Simulation summary

Zr2Ni15Zn2 in R-3m was studied in r2SCAN, where its formation energy from the elements equals -0.19 eV per atom.

NbMnRuRh in F-43m was studied in r2SCAN, where its formation energy from the elements equals -0.43 eV per atom.

AgAuGa2Te4 in I-4 was studied in r2SCAN+rVV10, where its formation energy from the elements equals -0.26 eV per atom.

Within r2SCAN, Ba3SrAl8 in R3m is found to have a formation energy from the elements of -0.24 eV per atom.

YTiNi2 in P4/mmm was studied in r2SCAN, where its formation energy from the elements equals -0.33 eV per atom.

Within r2SCAN, Ni4CuZn5 in P4/mmm is found to have a formation energy from the elements of -0.22 eV per atom.

Ra2YCo3O7 in P2/m was studied in r2SCAN+U, where its formation energy from the elements equals -2.20 eV per atom.

RbPbNbSe4 in P21/m was studied in r2SCAN+rVV10, where its formation energy from the elements equals -0.96 eV per atom.

Within r2SCAN, Li6Pu2O7 in P-1 is found to have a formation energy from the elements of -2.58 eV per atom.

VRh4Zn3 in Pmmm was studied in r2SCAN, where its formation energy from the elements equals -0.50 eV per atom.

Within r2SCAN, Pd3AuAs8 in R-3 is found to have a formation energy from the elements of -0.26 eV per atom.

GdPtF7 in P21/c was studied in r2SCAN, where its formation energy from the elements equals -2.82 eV per atom.

Ir2ZnSi in P4/mmm was studied in r2SCAN, where its formation energy from the elements equals -0.49 eV per atom.

Within r2SCAN, X1-Er2SiO5 is found to have a formation energy from the elements of -3.69 eV per atom.

Within r2SCAN, NaLuRuH6 in F-43m is found to have a formation energy from the elements of -0.57 eV per atom.

Within r2SCAN, Sr2(OH)2IBr in Cm is found to have a formation energy from the elements of -2.11 eV per atom.

Within r2SCAN, SrNiPtAl5 in Imm2 is found to have a formation energy from the elements of -0.69 eV per atom.

La2Br5Cl in Pm was studied in r2SCAN+rVV10, where its formation energy from the elements equals -2.39 eV per atom.

Within r2SCAN+rVV10, CeHBr2 in R3m is found to have a formation energy from the elements of -1.74 eV per atom.

Within r2SCAN+rVV10, Sr5Sn2Sb6 in Pbam is found to have a formation energy from the elements of -0.93 eV per atom.

Within r2SCAN, SrInAl in Pnma is found to have a formation energy from the elements of -0.44 eV per atom.

Within r2SCAN+rVV10, BaSrAuAs in F-43m is found to have a formation energy from the elements of -1.10 eV per atom.

Within r2SCAN+rVV10, Fr2CuAmBr6 in Fm-3m is found to have a formation energy from the elements of -1.64 eV per atom.

Within r2SCAN+U+rVV10, CsInVBr6 in P312 is found to have a formation energy from the elements of -1.30 eV per atom.